DFT results

formula & symmetry & theory & resistivity at 300 K of a square wire 8 nm wide [μΩ cm] \\
\hline
BaNi$_2$Zn$_3$Al$_6$ & P6/mmm, #191 & PBEsol & 27.2 \\
Ti$_2$GaC MAX phase & - & PBEsol & 18.3 \\
ZrNiSiH & P-6m2, #187 & PBEsol & 35.3 \\
Nb$_2$PN & P6$_3$/mmc, #194 & PBEsol & 66.9 \\
LaPd$_2$Al$_3$ & P6/mmm, #191 & PBEsol & 26.9 \\
LiLaBi2 & P4/nmm & PBEsol & 47.1 \\
CaLaMg$_2$ & Fm-3m, #225 & PBEsol & 61.2 \\
NiPdZn$_2$ & P4/mmm, #123 & PBEsol & 10.7 \\
Ba$_2$Al$_2$GeSi & P-6m2, #187 & PBEsol & 104.0 \\
Sr$_3$Ga$_2$Si$_2$ & Immm, #71 & PBEsol & 41.6 \\
LaZnAl3 & I4mm & PBEsol & 54.4 \\
SrPd$_2$Ag$_3$ & P6/mmm, #191 & PBEsol & 22.7 \\
BaCaAu2 & Pmmn & PBEsol & 26.0 \\
Zr$_2$SnSb$_3$ & P-4m2, #115 & PBEsol & 52.9 \\
NaGa2Al2 & I4/mmm & PBEsol & 21.8 \\
La$_2$Ir$_2$I & P-6m2, #187 & PBEsol & 118.6 \\
Ta$_2$CrOs & Fm-3m, #225 & PBEsol & 30.2 \\
rock-salt TiN & Fm-3m & PBEsol & 18.4 \\
V3IrB4 & I-4m2 & PBEsol & 48.7 \\
LiMg$_2$Pt$_2$ & Immm, #71 & PBEsol & 15.3 \\
CsRh$_2$P$_2$ & I4/mmm, #139 & PBEsol & 28.2 \\
Li$_2$BeSi & P6$_3$/mmc, #194 & PBEsol & 40.9 \\
PaO2 & Fm-3m & PBEsol & 55.7 \\
NiPtCuAl & P4/nmm, #129 & PBEsol & 16.3 \\
ScCuGe & P4/nmm & PBEsol & 39.4 \\
YZnGa & P6$_3$mc, #186 & PBEsol & 40.3 \\
LiLaI$_2$ & P-6m2, #187 & PBEsol & 61.3 \\
TcRh$_2$ & P-6m2, #187 & PBEsol & 11.1 \\
NiAs-type titanium monoantimonide & - & PBEsol & 32.2 \\
YAl$_2$C$_2$ & P-3m1, #164 & PBEsol & 17.7 \\
Y$_3$As$_2$Te & P-3m1, #164 & PBEsol & 40.8 \\
titanium tin carbide MAX phase & - & PBEsol & 20.7 \\